Simulation summary

compound; symmetry; system; method; calculated electronic band gap [eV]
Cd3ZnS4; Cm; [100] axis strained uniaxially by +1.2%; SCAN; 1.60
YScAl2N4; Pmm2; (100) biaxial strain, ε = -2.25%; PBE0; 2.61
PbAg2ZrTe4; Cmm2; -; hybrid DFT (HSE06); 1.52
PbSiCl6; P312; shear strain of +0.75% between the [11-20] and [0001] directions; DFT (r2SCAN); 3.83
Sr2TiFeO6; P4/mmm; -; hybrid DFT (HSE06); 0.00
CaLi5; P6/mmm; -; DFT (LDA); 0.00
Ge3Si3N8; Pm; +1% [001] uniaxial strain, lateral dimensions fixed; HSE06@PBE; 4.56
Fe2AsI; -; nanosheet, ε_yy = +1%, other strain components zero, y in-plane and ⊥ shortest lattice vector; rVV10; 0.00